Crystal  Case  Method  Remark  Result
isolated Pd atom on a suspended pristine 1T-TiS₂ monolayer  -  HSE06+rVV10 on r2SCAN+rVV10 geometries  not checked against measurements  penetration barrier through the sheet from the landing site 2.35 eV
clean vicinal Si(001)-2×1 with rebonded SB steps  reaction SiH3CH3(g) → SiH2CH3* + H* (dissociative adsorption) at two neighbouring rebonded atoms at a step's foot (bare Si and bare Si), periodic surface cell, 4.73 nm²  r2SCAN+rVV10  not checked against measurements; other bonds change too; the steps were kept buckled, though a level form with spins is lower in some methods  adsorption energy before reaction, E(adsorbed) − E(separated) -0.69 eV